Within PBEsol, the band of the O-H stretch of hydrogen-bonded OH bonded to Si (the lower in wavenumber of 2 such; one mode per cell) at the reacting site before the step O-H* + SiMe3(OMe) → O-SiMe2(OMe)* + CH4 on amorphous SiO2 with a surface OH density of 4.1 nm⁻² (supercell cross-section 1.5 nm²) (remark: not checked against measurements; one small patch, and a learned potential made the glass; rough, from few k-points) is found to have an infrared intensity (per cell, summed over both in-plane directions) of 2600 km/mol.
NO on Ir(100) was studied in detailed balance with unit sticking on optB88-vdW//rev-vdW-DF2 (remark: the same calculation in rev-vdW-DF2 missed its lab check on binding energies), where its log10 of the desorption rate constant in s⁻¹ (200 °C) equals -9.8, its log10 of the desorption rate constant in s⁻¹ (300 °C) equals -5.2 and its log10 of the desorption rate constant in s⁻¹ (400 °C) equals -2.0.
Within LDA, single-layer NbOBr2 with the NbOI2-type structure (at +2% strain along the metal-oxygen chain axis with the other axis held, in a form with no polar shift, on the polar form's lattice) (remark: not checked against measurements) is found to have an energy relative to the polar form of 43.54 meV per 8-atom cell.
Within DD-PBE0 on HSE06 geometries, the C–Y complex (CO–YAl) in alpha-aluminum oxide (charge -1, spin 1/2, about C1 symmetry, nucleus: O with 4 Al at 1.85 to 1.96 Å, 2.65 Å from the atom with the most spin) is found to have an isotropic ¹⁷O hyperfine coupling a of -24.2 MHz, an axial ¹⁷O hyperfine coupling b (A∥ = a + 2b) of -4.21 MHz, a quadrupole coupling eQVzz/h of ¹⁷O of 2.11 MHz and a net spin on the atom (in its Voronoi cell) of 0.029 electrons.
Co in solid solution in orthorhombic rhodium silicide (RhSi) (Pnma, No. 62) (chemical-potential range limited by precipitation of the pure elements or by vacancies forming spontaneously, without other compounds as competing phases) was studied in PBEsol on r2SCAN geometries (remark: the same calculation in r2SCAN missed its lab check; this route is in doubt), where its equilibrium activation energy of diffusion by Rh vacancies, from its most stable site (Rh-rich) equals 5.81 eV and its equilibrium activation energy of diffusion by Rh vacancies, from its most stable site (Si-rich) equals 4.04 eV.
The Ag–S complex (AgZn–SO) in wurtzite zinc(II) oxide (P6_3mc, No. 186) (ground-state configuration in each charge state) was studied in HSE06 (remark: not checked against measurements), where its lowest principal value of the elastic dipole (positive if it expands the crystal) (charge -1, Fermi level at the valence band top) equals 14.6 eV, its middle principal value of the elastic dipole (positive if it expands the crystal) (charge -1, Fermi level at the valence band top) equals 16.1 eV and its highest principal value of the elastic dipole (positive if it expands the crystal) (charge -1, Fermi level at the valence band top) equals 16.8 eV.
*SiBrCH3 decomposition to *CH3 + *SiBr over the Si-terminated (021) facet of ZrSi2 (lattice constants c < a < b) was studied in rev-vdW-DF2 (remark: not checked against measurements), where its reaction energy (each species adsorbed separately) equals -0.56 eV.
Within LAK on r2SCAN geometries, an O atom (neighbours Ga at 1.84 Å (which has 4 O), Ga at 1.94 Å (4 O), Zn at 2.08 Å (4 O); 2.67 Å from the defect) at an O vacancy holding two H (charge +1; as H2; the missing O was bonded to 2 Ga and 2 Zn; nearest metals Ga at 2.2 Å, Ga at 2.3 Å, Zn at 2.3 Å, Zn at 2.4 Å and Zn at 3.4 Å) in a-GaZnO (Ga:Zn = 2:1) (remark: not checked against measurements; a learned potential made the glass; this form is never the stable one in HSE06) is found to have an isotropic ¹⁷O hyperfine coupling of -70.2 MHz, a principal ¹⁷O hyperfine value (smallest in size) of -62.1 MHz, a principal ¹⁷O hyperfine value (middle in size) of -62.3 MHz and a principal ¹⁷O hyperfine value (largest in size) of -86.2 MHz.
Within r2SCAN, a Zn atom (bonded to 4 O; 3.09 Å from the defect) at an O vacancy (charge +2; the missing O was bonded to 1 In, 1 Ga and 2 Zn; nearest metals Ga at 2.3 Å, Zn at 2.3 Å, Zn at 2.5 Å, In at 2.6 Å and Zn at 3.1 Å) in amorphous indium gallium zinc oxide with an atomic ratio of In:Ga:Zn = 3:2:1 (remark: such values missed their lab check; a learned potential made the glass) is found to have a quadrupole coupling C_Q of ⁶⁷Zn of 28.2 MHz and a field-gradient asymmetry η of 0.78.
Within ωB97X-D3(BJ), gaseous MnCp(CO)2(PH3) (name: dicarbonyl(cyclopentadienyl)(phosphine)manganese) is found to have a zero-point energy of 3.610 eV.
Within PBE0-D3(BJ) on r2SCAN+rVV10 geometries, the reaction Ta-N + HBr → Ta-Br + H-N of one molecule with one Ta-N bond in amorphous-phase Ta3N5 (for one 1.9 Å Ta–N bond chosen for its low-energy transition state, attacked Ta coordinated by 6 N, leaving N by 2 Ta, Ta–N–Ta angle 145°) (remark: the same calculation in r2SCAN+rVV10 missed its lab check on reaction energies; a learned potential made the glass; other bonds change too; the search is unsure in glasses with a metal; the molecule splits at another bond first; the attacked bond doesn't fully break) is found to have a reaction energy (from the free gas and the empty glass, negative if favourable) of -0.61 eV.
Within r2SCAN with semicore states, an O atom (bonded to 1 Ga and 2 Zn at 1.82 to 1.97 Å) in amorphous indium gallium zinc oxide with an atomic ratio of In:Ga:Zn = 1:3:6 (pristine, quenched model 6) (remark: such values missed their lab check; a learned potential made the glass; the sign means little, as η is near 1) is found to have a quadrupole coupling C_Q of ¹⁷O of -4.60 MHz.
Within r2SCAN, P on Si's site near Si on Ti's site in orthorhombic titanium monosilicide (TiSi) (Pnma, No. 62) is found to have a distance from the P defect atom to the nearest Si site of the perfect lattice of 0.03 Å.
The Mg–H complex (Mg(Zr)–H(i)) in m-zirconium dioxide (charge 0, spin 1/2, about C1 symmetry, nucleus: O with 1 Mg at 2.12 Å and 3 Zr at 2.15 to 2.26 Å, 2.61 Å from the atom with the most spin) was studied in HSE06 (remark: this charge is never the stable one; the sign means little, as η is near 1), where its quadrupole coupling eQVzz/h of ¹⁷O equals -0.75 MHz and its field-gradient asymmetry η equals 0.97.
A surface Hf atom (bonded to 5 O, and to N of the adsorbate; 0.8 Å below the adsorbate-free surface's top heavy atom) beside intact adsorbed N2H4 on clean m-HfO2(001) (adsorbed at a surface density of 0.95 × 10¹⁴ per cm²) was studied in r2SCAN ΔSCF on r2SCAN+rVV10 geometries (remark: its lab check passed, but had no case like this; the surface is metastable, as it has a lower form; less sure for a transition metal in a compound), where its core-level Hf 4f7/2 binding-energy shift (relative to the substrate's own line) equals 0.15 eV, its initial-state part of the Hf 4f7/2 shift (relative to the substrate's own line) equals -0.01 eV and its final-state (screening) part of the Hf 4f7/2 shift (relative to the substrate's own line) equals 0.16 eV.
An O atom (bonded to 1 In, 1 Ga and 1 Zn; 3.23 Å from the defect) at two interstitial H from a split H2 (charge 0; as one H on metal and a hydroxyl; the metals nearest to either H are Zn at 1.6 Å, Ga at 2.4 Å, Zn at 2.5 Å, Ga at 2.6 Å and Zn at 2.7 Å) in amorphous InGaZnO4 with a low mass density of 5.53 g cm⁻³ was studied in r2SCAN (remark: not checked against measurements; a learned potential made the glass; with the core hole its sign may differ), where its initial-state O 1s binding-energy shift (relative to its element's mean in the defect-free film) equals 0.01 eV and its initial-state O 1s binding-energy shift (relative to the same atom without the defect) equals 0.09 eV.
C bound to the B vacancy in hexagonal zirconium diboride (ZrB2) (P6/mmm, No. 191) (3 B around C, vacancy creation plus C insertion, diamond and elemental B reservoirs) was studied in PBEsol on rescaled r2SCAN geometries (remark: not checked against measurements), where its solution energy (without zero-point energy) equals 1.66 eV.
near-interface W_Hf in an a-HfO2/a-SiO2 stack (0.3 Å into the amorphous HfO2 from interface 2, at a site bonded to 7 O, Fermi level at the VBM of amorphous HfO2, against bcc W and hcp Hf) was studied in r2SCAN (remark: one site in one model; not converged with the cell's size; not checked against measurements), where its formation energy (charge +2) equals 1.87 eV and its formation energy (charge +1) equals 3.74 eV.
the gas-phase abstraction Ta((CH3)3CN)(N(CH3)2)3 + CH3 → Ta(CH3C(CH2)(CH3)N)(N(CH3)2)3 + CH4 was studied in r2SCAN-D4//ωB97X-D3(BJ) (remark: the same calculation in ωB97M-V missed its lab check on activation energies), where its activation enthalpy at 298 K (from separated reactants, doublet path) equals 39.3 kJ/mol.
gaseous CrF (name: chromium monofluoride) was studied in binary-encounter-Bethe (BEB) theory on G0W0 levels//ωB97X-D3(BJ) (remark: not checked against measurements), where its electron-impact ionization rate coefficient (Maxwellian electrons, kT = 2 eV) equals 3e-16 m³/s, its electron-impact ionization rate coefficient (Maxwellian electrons, kT = 3 eV) equals 1.9e-15 m³/s, its electron-impact ionization rate coefficient (Maxwellian electrons, kT = 5 eV) equals 9.7e-15 m³/s and its electron-impact ionization rate coefficient (Maxwellian electrons, kT = 10 eV) equals 4.3e-14 m³/s.
Within r2SCAN+rVV10, AlN in the NaCl (B1) structure containing 4.17% boron and 4.17% lanthanum on the metal sites (σ = 0, single SQS configuration, Al44B2La2N48) is found to have an effective coordination number of N of 4.8 and a mean bond length of N of 1.958 Å.
Si on B's site next to a vacancy of N in BN (F-43m) (charge 0, spin 1, about C3v symmetry, nucleus: B with 3 N at 1.54 to 1.56 Å and 1 Si at 2.18 Å, 2.18 Å from the atom with the most spin, mean of 3 alike) was studied in DD-PBE0 on HSE06 geometries, where its isotropic ¹¹B hyperfine coupling a equals 81.1 MHz, its axial ¹¹B hyperfine coupling b (A∥ = a + 2b) equals 13.3 MHz, its quadrupole coupling eQVzz/h of ¹¹B equals 0.47 MHz and its net spin on the atom (in its Voronoi cell) equals 0.356 electrons.
the reaction Ru(cymene)(chd)* + O* → Ru(cyclo[C(C(CH3)2)CHCHC(CH3)CHCH])(chd)* + OH* on Ru(0001) precovered with 7.5 O per nm² (1.59 nm² cell, chd: 1,3-cyclohexadiene, cymene: p-cymene) was studied in harmonic transition-state theory on rev-vdW-DF2 (remark: this method missed its lab check on clean surfaces' barriers; includes a transfer of charge that depends on the cell, and is probably overstated; may be too fast, as any rise to the separated fragments isn't counted), where its log10 of the forward rate constant in s⁻¹ (200 °C, per site at unit coverages) equals 5.7, its log10 of the forward rate constant in s⁻¹ (300 °C, per site at unit coverages) equals 7.0 and its log10 of the forward rate constant in s⁻¹ (400 °C, per site at unit coverages) equals 8.0.
One NH3 molecule in amorphous-phase GeO2 (at the bottleneck of one simulation cell, centered 2.81 Å from the nearest atom of the unperturbed glass, shortest guest–host contact H···O 2.24 Å) was studied in r2SCAN+rVV10 (remark: not checked against measurements; a learned potential made the glass; one of the path's saddles is unconfirmed, so the barrier may be too low; a lower path may be missing), where its barrier to permeation (highest point of the easiest path through the glass, relative to the free gas) equals -0.27 eV, its barrier to diffusion (highest point of the easiest path through the glass, relative to the lowest site) equals 1.18 eV and its zero-point correction to the barrier to permeation equals 0.05 eV.